When Mg2RuH4 (Cmcm) is calculated with r²SCAN shifted to the HSE06 gap, the computed onset energy in excess of the band gap Eg is 1.34 eV, the photon energy hν at the 10 per micron onset of direct absorption is 3.12 eV, the α_dir(589 nm) is 0.00 per μm and the limiting efficiency of a 0.5-micrometre-thick solar cell based on the direct absorption spectrum is 2.3 %.
We ran r²SCAN+rVV10 shifted to the HSE06 gap on InSeI (P3m1) and found that its computed onset energy in excess of the band gap Eg is 0.41 eV, its photon energy hν at the 10 per micron onset of direct absorption is 2.84 eV, its α_dir(589 nm) is 0.00 per μm and its limiting efficiency of a 0.5-micrometre-thick solar cell based on the direct absorption spectrum is 9.9 %.
We ran r²SCAN+rVV10 shifted to the HSE06 gap on C₁₆H₁₈Cs₂N₄O₁₂V₂ (P-1) and found that its computed onset energy in excess of the band gap Eg is 0.18 eV, its photon energy hν at the 10 per micron onset of direct absorption is 2.66 eV, its α_dir(589 nm) is 0.00 per μm and its limiting efficiency of a 0.5-micrometre-thick solar cell based on the direct absorption spectrum is 9.1 %.
We ran r²SCAN shifted to the HSE06 gap on NaGe₃P₃ (Pmc2₁) and found that its computed onset energy in excess of the band gap Eg is 0.41 eV, its photon energy hν at the 10 per micron onset of direct absorption is 2.87 eV, its α_dir(589 nm) is 0.25 per μm and its limiting efficiency of a 0.5-micrometre-thick solar cell based on the direct absorption spectrum is 14.5 %.
We ran r²SCAN+rVV10 shifted to the HSE06 gap on Rb₂MnCrS₄ (Fddd) and found that its computed onset energy in excess of the band gap Eg is 0.44 eV, its photon energy hν at the 10 per micron onset of direct absorption is 2.48 eV, its α_dir(589 nm) is 0.42 per μm and its limiting efficiency of a 0.5-micrometre-thick solar cell based on the direct absorption spectrum is 15.4 %.
When Sr₂Hf₃S₈ (C2/m) is calculated with r²SCAN+rVV10 shifted to the HSE06 gap, the computed onset energy in excess of the band gap Eg is 0.19 eV, the photon energy hν at the 10 per micron onset of direct absorption is 3.36 eV, the α_dir(589 nm) is 0.00 per μm and the limiting efficiency of a 0.5-micrometre-thick solar cell based on the direct absorption spectrum is 7.3 %.
We ran r²SCAN+U+rVV10 shifted to the HSE06 gap on Ga2TiF6 (P-3m1) and found that its computed onset energy in excess of the band gap Eg is 0.14 eV, its photon energy hν at the 10 per micron onset of direct absorption is 3.06 eV, its α_dir(589 nm) is 1.7 per μm and its limiting efficiency of a 0.5-micrometre-thick solar cell based on the direct absorption spectrum is 23.9 %.
We ran r²SCAN+rVV10 shifted to the HSE06 gap on Rb3CuMg2Cl9 (C2/m) and found that its computed onset energy in excess of the band gap Eg is 0.37 eV, its photon energy hν at the 10 per micron onset of direct absorption is 3.19 eV, its α_dir(589 nm) is 0.00 per μm and its limiting efficiency of a 0.5-micrometre-thick solar cell based on the direct absorption spectrum is 8.0 %.
We ran r²SCAN+rVV10 shifted to the HSE06 gap on Sr4SbSe2Cl (I4/mmm) and found that its computed onset energy in excess of the band gap Eg is 0.07 eV, its photon energy hν at the 10 per micron onset of direct absorption is 2.64 eV, its α_dir(589 nm) is 4.5 per μm and its limiting efficiency of a 0.5-micrometre-thick solar cell based on the direct absorption spectrum is 25.9 %.
When silver orthosilicate (P4₂/n) is calculated with r²SCAN shifted to the HSE06 gap, the computed onset energy in excess of the band gap Eg is 0.57 eV, the photon energy hν at the 10 per micron onset of direct absorption is 3.13 eV, the α_dir(589 nm) is 0.00 per μm and the limiting efficiency of a 0.5-micrometre-thick solar cell based on the direct absorption spectrum is 9.8 %.
When KPI₄ (C2) is calculated with r²SCAN+rVV10 shifted to the HSE06 gap, the computed onset energy in excess of the band gap Eg is 0.09 eV, the photon energy hν at the 10 per micron onset of direct absorption is 2.72 eV, the α_dir(589 nm) is 0.00 per μm and the limiting efficiency of a 0.5-micrometre-thick solar cell based on the direct absorption spectrum is 10.4 %.
We ran r²SCAN shifted to the HSE06 gap on Bi₄MgO₈ (P1) and found that its computed onset energy in excess of the band gap Eg is 0.06 eV, its photon energy hν at the 10 per micron onset of direct absorption is 2.51 eV, its α_dir(589 nm) is 0.00 per μm and its limiting efficiency of a 0.5-micrometre-thick solar cell based on the direct absorption spectrum is 18.6 %.
We ran r²SCAN shifted to the HSE06 gap on YAgCr2O8 (I-4m2) and found that its computed onset energy in excess of the band gap Eg is 0.42 eV, its photon energy hν at the 10 per micron onset of direct absorption is 3.11 eV, its α_dir(589 nm) is 0.00 per μm and its limiting efficiency of a 0.5-micrometre-thick solar cell based on the direct absorption spectrum is 7.2 %.
When SnSe (P21/m) is calculated with r²SCAN+rVV10 shifted to the HSE06 gap, the computed onset energy in excess of the band gap Eg is 0.59 eV, the photon energy hν at the 10 per micron onset of direct absorption is 1.70 eV, the α_dir(589 nm) is 44 per μm and the limiting efficiency of a 0.5-micrometre-thick solar cell based on the direct absorption spectrum is 11.8 %.
We ran r²SCAN shifted to the HSE06 gap+SOC on Cs4PoS (P4/mmm) and found that its computed onset energy in excess of the band gap Eg is 0.33 eV, its photon energy hν at the 10 per micron onset of direct absorption is 2.78 eV, its α_dir(589 nm) is 0.61 per μm and its limiting efficiency of a 0.5-micrometre-thick solar cell based on the direct absorption spectrum is 17.6 %.
We ran r²SCAN+U shifted to the HSE06 gap on CuFe₂(PO₄)₃ (R-3c) and found that its computed onset energy in excess of the band gap Eg is 0.00 eV, its photon energy hν at the 10 per micron onset of direct absorption is 1.15 eV, its α_dir(589 nm) is 18 per μm and its limiting efficiency of a 0.5-micrometre-thick solar cell based on the direct absorption spectrum is 32.5 %.